Ba2MnGe2O7 [P-421m], (001) surface; r2SCAN meta-GGA; surface energy γ: 0.9 J/m^2
cubic Sr2AuSb [Fm-3m, no. 225], (110) facet; r²SCAN+rVV10; surface energy γ: 0.7 J/m^2